Calculated properties

InGa2AlAs4 in Cm (on the lattice of InGa2AlP4) was studied in PBEsol, where its calculated band gap equals 0.69 eV.